r²SCAN+rVV10 predicts that Tl3La2ScS6 in C2/m has a formation energy from the elements of -1.67 eV per atom.

r²SCAN+rVV10 predicts that Hg3Nb2(SO4)F10 in Fdd2 has a formation energy from the elements of -2.41 eV per atom.

r2SCAN gives MgIn3Sn in P21/c a formation energy from the elements of -0.01 eV per atom.

r2SCAN predicts that Cu2Te2O5Br2 in P-4 has a formation energy from the elements of -0.85 eV per atom.

r2SCAN predicts that Ta2Pt9Al in P4/mmm has a formation energy from the elements of -0.71 eV per atom.

r2SCAN predicts that YCo2Zn4 in I4/mmm has a formation energy from the elements of -0.21 eV per atom.

r2SCAN predicts that ScRhGa in Pnma has a formation energy from the elements of -0.92 eV per atom.

r2SCAN gives WAl6 in Cmcm a formation energy from the elements of -0.03 eV per atom.